Crystal, Case, Functional, Remark, Mean bond length from Re to Cl [Å], Mean bond length from Re to oxo [Å], Mean bond length from Re to hydroxide [Å], Mean bond length from Re to water [Å], Number of hydrogen bonds donated to the outer waters, Number of hydrogen bonds accepted from the outer waters
aqueous [ReO3Cl(OH)(H2O)]⁻, "octahedral, singlet", B3LYP-D4/C-PCM with 12 explicit outer waters, a species may have a lower form, 2.676, 1.724, 2.018, 2.234, 2, 6